Simulation summary

trigonal MgInAsTe (P-3m1) by r2SCAN+rVV10 => formation energy -0.52 eV per atom
RhBO3 (P21/m) by r2SCAN => formation energy -1.54 eV per atom
orthorhombic silver aluminium sulfide (Pna21) by HSE06 => formation energy -0.91 eV per atom
cubic Co3RuAl4 (Im-3m) by r2SCAN => formation energy -0.59 eV per atom